DFT results

| compound | space group | system | theory | result |
|---|---|---|---|---|
| monoclinic Mn₂CoPt₄ | P2/m | - | DFT (r2SCAN) | V/N 14.4 A^3/atom |
| Eu2PO3N | Cmc21 | - | r2SCAN+rVV10 | V/N 14.5 A^3/atom |
| tetragonal NiPdSi₂ | P4/nmm | nonmagnetic calculation | DFT (r2SCAN) | crystal density 7.17 g cm⁻³; cohesive energy of the solid 4.92 eV/atom; total DOS at the Fermi energy 0.28 per eV per atom |
| tetragonal RbCrCl₃ | I4/mcm | transition: Curie | r2SCAN+U fit to orders | mean-field Curie temperature from energy mapping 327 K; Weiss constant from a fit to ordered spin states 327 K; magnon band width W_mag (fit to spin configurations) 88 meV; spin stiffness D (fit to magnetic orderings) 140 meV Å² |